Calculated properties

- clean Si(001)-(2×1) surface with one Sn substituted just below the reaction site, reaction GeH4(g) → GeH3* + H* (dissociative adsorption) at the two atoms of one dimer (bare Si and bare Si), 2.36 nm² slab cell: r2SCAN+rVV10 (remark: this method missed its lab check on barriers) energy barrier measured from the adsorbed state 0.30 eV, relative energy of the transition state (zero = separated reactants) -0.12 eV, energy barrier of the reverse step 2.27 eV